Formula; Space group; Theory; ħω_p [eV]; Root-mean-square Fermi velocity [×10⁵ m/s]; ρλ [×10⁻¹⁶ Ω m²]; Plasma frequency along the direction where it is lowest [eV]; Maximum plasma frequency [eV]; ρλ product along the best axis [×10⁻¹⁶ Ω m²]
Ti6Pd5Sn; Immm, #71; DFT (r2SCAN); 3.39; 2.82; 13.2; 3.20; 3.59; 12.8
ScMgCo; I4mm; DFT (r2SCAN); 3.61; 4.43; 19.8; 3.38; 3.72; 17.6
Zr4CuO2; Cmcm, #63; DFT (r2SCAN); 3.31; 3.85; 18.2; 2.67; 3.95; 13.3
CrCo2Ir; Ama2, #40; DFT (r2SCAN); 3.45; 2.96; 14.1; 3.43; 3.46; 13.0